{"formula": "V-for-W substitution in amorphous W₃₉Si₂₃N₃₈", "case": "site average", "xc": "PBEsol on r²SCAN geometries", "remark": "not checked against measurements; a learned potential made the glass", "substitution energy (against bulk V and bulk W) [eV]": -1.04}
{"formula": "P in place of one Si atom 5.0 Å below the Si/Ti-terminated TiSi(210) surface", "case": "axes b < c < a", "xc": "rev-vdW-DF2", "remark": "this method missed its lab check on pure metals", "substitution energy (P taken from gaseous PH3 minus 3/2 H2, Si returned to solid Si) [eV]": -0.84}
{"formula": "one Ag atom filling a single Ti vacancy 5.1 Å beneath the Si/Ti-terminated (0001) facet of Ti₅Si₃", "xc": "BEEF-vdW on rescaled rev-vdW-DF2 geometries", "remark": "the same calculation in rev-vdW-DF2 missed its lab check on pure metals; not fully relaxed", "substitution energy (Ag taken from solid Ag, Ti returned to solid Ti) [eV]": 1.95}
{"formula": "substitutional lanthanum on an ruthenium site in a-Ru₃₇Ta₃₇N₂₆", "case": "site average", "xc": "r²SCAN", "remark": "not checked against measurements; a learned potential made the glass; only 2 sites gave a value", "substitution energy (against bulk La and bulk Ru) [eV]": 1.87}
{"formula": "substitutional S at a top-layer Si site of Co/Si-terminated CoSi₂(110)", "xc": "BEEF-vdW on rescaled rev-vdW-DF2 geometries", "remark": "the same calculation in rev-vdW-DF2 missed its lab check on pure metals", "substitution energy (S taken from gaseous H2S minus H2, Si returned to solid Si) [eV]": -0.50, "segregation energy (from the like site 3.8 Å deep, negative if this site is favored) [eV]": -1.51}
{"formula": "Nb in place of one Si atom 0.4 Å below the Si-terminated NbSi2(10-12) surface", "xc": "RPBE on rescaled rev-vdW-DF2 geometries", "remark": "the same calculation in rev-vdW-DF2 missed its lab check on pure metals", "substitution energy (Nb taken from solid Nb, Si returned to solid Si) [eV]": 1.57, "segregation energy (from the like site 4.1 Å deep, negative if this site is favored) [eV]": -0.25}
{"formula": "Zr-doped W(110) (one substitutional dopant, site 4.4 Å below the surface)", "xc": "RPBE on rescaled rev-vdW-DF2 geometries", "remark": "the same calculation in rev-vdW-DF2 missed its lab check on pure metals", "substitution energy (Zr taken from solid Zr, W returned to solid W) [eV]": 0.01}
{"formula": "substitutional Sc (Ru site, 2.2 Å deep) in Ru/Si-terminated RuSi(110) (CsCl prototype)", "xc": "RPBE on rescaled rev-vdW-DF2 geometries", "remark": "the same calculation in rev-vdW-DF2 missed its lab check on pure metals", "substitution energy (Sc taken from solid Sc, Ru returned to solid Ru) [eV]": 0.80, "segregation energy (from the like site 4.2 Å deep, negative if this site is favored) [eV]": -0.61}
{"formula": "Zn-substituted NiAl(100) (Al-terminated, one Al → Zn, site depth 5.7 Å)", "xc": "r²SCAN+rVV10 on rescaled rev-vdW-DF2 geometries", "remark": "the same calculation in rev-vdW-DF2 missed its lab check on pure metals; the clean slab may be magnetic", "substitution energy (Zn taken from solid Zn, Al returned to solid Al) [eV]": 0.82}
{"formula": "substitutional sodium on an nickel site in a-Ni₆₀Nb₄₀", "case": "site average", "xc": "r²SCAN", "remark": "not checked against measurements; a learned potential made the glass; only 2 sites gave a value", "substitution energy (against bulk Na and bulk Ni) [eV]": 3.24}
{"formula": "substitutional titanium on an iridium site in a-Ir₄₅Ta₅₅", "case": "site average", "xc": "PBEsol on r²SCAN geometries", "remark": "not checked against measurements; a learned potential made the glass; only 2 sites gave a value", "substitution energy (against bulk Ti and bulk Ir) [eV]": 0.32}
{"formula": "Ru in place of one Ti atom 1.3 Å below the Si-terminated C49-TiSi2(021) surface", "case": "axes a < c < b", "xc": "RPBE on rescaled rev-vdW-DF2 geometries", "remark": "the same calculation in rev-vdW-DF2 missed its lab check on pure metals; the real surface would probably be partly covered by its own adatoms", "substitution energy (Ru taken from solid Ru, Ti returned to solid Ti) [eV]": 0.98, "segregation energy (from the like site 4.5 Å deep, negative if this site is favored) [eV]": -0.64}
{"formula": "Mn-doped Cu(100) (one substitutional dopant, site 5.4 Å below the surface)", "xc": "r²SCAN+rVV10 on rescaled rev-vdW-DF2 geometries", "remark": "the same calculation in rev-vdW-DF2 missed its lab check on pure metals", "substitution energy (Mn taken from a free Mn atom, Cu returned to solid Cu) [eV]": -3.36}
{"formula": "Sc-terminated ScSi(010) with one Sc atom in the surface plane replaced by In", "case": "axes c < a < b, In relaxes off the site", "xc": "r²SCAN+rVV10 on rescaled rev-vdW-DF2 geometries", "remark": "the same calculation in rev-vdW-DF2 missed its lab check on pure metals; run without spin, though it may be magnetic", "substitution energy (In taken from gaseous InH3 minus 3/2 H2, Sc returned to solid Sc) [eV]": -0.09, "segregation energy (from the like site 4.8 Å deep, negative if this site is favored) [eV]": -1.00}
{"formula": "Zr_Ir in IrSi(011) (Si-terminated, site depth 0.6 Å)", "case": "cell edges b₀ < a₀ < c₀, Zr sits off the site in the optimized structure", "xc": "BEEF-vdW on rescaled rev-vdW-DF2 geometries", "remark": "the same calculation in rev-vdW-DF2 missed its lab check on pure metals", "substitution energy (Zr taken from solid Zr, Ir returned to solid Ir) [eV]": 0.14}
{"formula": "substitutional silver on an ruthenium site in a-Ru₇₂B₂₈", "case": "site average", "xc": "r²SCAN", "remark": "not checked against measurements; a learned potential made the glass", "substitution energy (against bulk Ag and bulk Ru) [eV]": 1.46}
{"formula": "H in place of one Si atom 4.4 Å below the Si-terminated tetragonal MoSi2(112) surface", "case": "H sits at the side of the vacancy, whose formation is included", "xc": "rev-vdW-DF2", "remark": "this method missed its lab check on pure metals", "substitution energy (H taken from gaseous ½ H2, Si returned to solid Si) [eV]": 2.37}
{"formula": "palladium substituting for a single rhodium atom 0.8 Å beneath the silicon-terminated (011) surface of RhSi in the MnP structure", "case": "b < a < c setting", "xc": "RPBE on rescaled rev-vdW-DF2 geometries", "remark": "the same calculation in rev-vdW-DF2 missed its lab check on pure metals", "substitution energy (Pd taken from solid Pd, Rh returned to solid Rh) [eV]": 0.22, "segregation energy (from the like site 3.3 Å deep, negative if this site is favored) [eV]": -0.21}
{"formula": "Nb on Ta's site in amorphous Ni50Ta50", "case": "mean over sites", "xc": "PBEsol on r²SCAN geometries", "remark": "not checked against measurements; a learned potential made the glass; only 2 sites gave a value", "substitution energy (against bulk Nb and bulk Ta) [eV]": 0.03}
{"formula": "Ta substituting for one Ti atom 2.2 Å below the (100) surface of TiN", "xc": "rev-vdW-DF2", "remark": "this method missed its lab check on pure metals", "substitution energy (Ta taken from solid Ta, Ti returned to solid Ti) [eV]": 1.66}
{"formula": "substitutional germanium on an ruthenium site in a-Ru₄₆W₂₈N₂₆", "case": "site average", "xc": "r²SCAN", "remark": "not checked against measurements; a learned potential made the glass; only 2 sites gave a value", "substitution energy (against bulk Ge and bulk Ru) [eV]": -0.06}
{"formula": "Al in place of one Ta atom 3.7 Å below the N-terminated ε-TaN(10-11) surface", "xc": "BEEF-vdW on rescaled rev-vdW-DF2 geometries", "remark": "the same calculation in rev-vdW-DF2 missed its lab check on pure metals", "substitution energy (Al taken from solid Al, Ta returned to solid Ta) [eV]": 1.75}
{"formula": "substitutional palladium on an titanium site in a-TiSi", "case": "site average", "xc": "r²SCAN", "remark": "not checked against measurements; a learned potential made the glass", "substitution energy (against bulk Pd and bulk Ti) [eV]": 0.55}
{"formula": "substitutional phosphorus on an ruthenium site in a-Ru₈₀P₂₀", "case": "site average", "xc": "r²SCAN", "remark": "not checked against measurements; a learned potential made the glass", "substitution energy (against bulk P and bulk Ru) [eV]": -0.86}